Simulation summary

formula	symmetry	system	functional	result
Cr2SiO4	Fddd	-	r2SCAN	calculated band gap E_g 2.41 eV
La3AgGeSe7	P63	-	HSE06	volume 26.2 Å^3/atom
intermetallic Y₂Ni₃	Cmce	-	r2SCAN	formation enthalpy -0.36 eV/atom
yttrium zinc nitride Y₃ZnN	Pnma	(101) surface plane	the study of adsorption in HSE06 (starting from r2SCAN's structures)	H adsorption energy (HSE06) -1.09 eV